Computed values

Compound & Space group & Case & Theory & Work function [eV] \\
\hline
IrCo2 & C2/c & (001) surface, 4.2 Å film & DFT (PBE) & 5.12 \\